[HSE] trigonal CsLiNiF₆ [P312], on the lattice of CsLiPdF6: theoretical energy band gap = 4.68 eV
[GGA-PBEsol] monoclinic KZrSbO₅ [C2/c]: K_0 = 70 GPa